[LDA] ordered Ga2SeS0.5Te1.5 [Cm, #8] (remark: doubtful: it includes the strain energy of another functional's geometry): E_mix (ref. Ga4Se3Te3 and Ga4S3Te3, both Cm) = -12.81 meV per atom